Computed values

gaseous AlMe2, name: dimethylaluminium
functional: CCSD(T)//ωB97X-D3(BJ)
adiabatic ionization energy: 6.17 eV

gaseous Ir(CO)(py), name: carbonyl(pyridine)iridium
functional: ωB97M-V//ωB97X-D3(BJ)
remark: not checked against measurements
adiabatic ionization energy: 6.94 eV

gaseous Cu(acac)(CO), name: (acetylacetonato)(carbonyl)copper
functional: r²SCAN-D4//ωB97X-D3(BJ)
remark: not checked against measurements
adiabatic ionization energy: 8.05 eV

gaseous Ga(iPr), name: isopropylgallium
functional: ωB97M-V//ωB97X-D3(BJ)
remark: not checked against measurements
adiabatic ionization energy: 7.04 eV

gaseous PHMe2, name: dimethylphosphine
functional: PBE0-D3(BJ)//ωB97X-D3(BJ)
remark: not checked against measurements
adiabatic ionization energy: 8.10 eV

gaseous Ru(OH)2, name: dihydroxoruthenium
functional: CCSD(T)//ωB97X-D3(BJ)
remark: not checked against measurements; a ground state's spin is unsure
adiabatic ionization energy: 8.74 eV

gaseous SF2, name: sulfur difluoride
functional: ωB97M-V//ωB97X-D3(BJ)
adiabatic ionization energy: 9.98 eV
adiabatic electron affinity: 1.43 eV

gaseous AlMe2(NSi2H6), name: (disilylamido)dimethylaluminium
functional: B2GP-PLYP-D3(BJ)//ωB97X-D3(BJ)
remark: not checked against measurements
adiabatic ionization energy: 8.84 eV
adiabatic electron affinity: 0.18 eV
anion vertical detachment energy: 1.15 eV

gaseous BBr2, name: boron dibromide
functional: r²SCAN-D4//ωB97X-D3(BJ)
adiabatic ionization energy: 7.25 eV

gaseous AlF2, name: aluminium difluoride
functional: B2GP-PLYP-D3(BJ)//ωB97X-D3(BJ)
adiabatic ionization energy: 8.67 eV

gaseous GaCl3(AsH3), name: (arsine)trichlorogallium
functional: ωB97M-V//ωB97X-D3(BJ)
remark: not checked against measurements; DFT may falsely share the charge between the ion's pieces
adiabatic ionization energy (the cation is in loosely held pieces): 9.60 eV

gaseous BMe2(NSi2H6), name: (disilylamino)dimethylborane
functional: ωB97M-V//ωB97X-D3(BJ)
remark: not checked against measurements
adiabatic ionization energy: 8.93 eV

gaseous AlMe(iPr), name: isopropyl(methyl)aluminium
functional: B2GP-PLYP-D3(BJ)//ωB97X-D3(BJ)
adiabatic ionization energy: 5.99 eV

gaseous TiCl, name: titanium monochloride
functional: CCSD(T)//ωB97X-D3(BJ)
remark: not checked against measurements
adiabatic ionization energy: 7.00 eV
vertical electron affinity: 1.24 eV
adiabatic electron affinity: 1.29 eV
anion vertical detachment energy: 1.35 eV

gaseous Rh(OAc)2, name: bis(acetato)rhodium
functional: PBE0-D3(BJ)//ωB97X-D3(BJ)
remark: not checked against measurements; a ground state's spin is unsure
adiabatic ionization energy: 8.53 eV

gaseous GeCl2(NEt2), name: dichloro(diethylamido)germanium
functional: B2GP-PLYP-D3(BJ)//ωB97X-D3(BJ)
remark: not checked against measurements; the ion is at best metastable
adiabatic ionization energy: 7.14 eV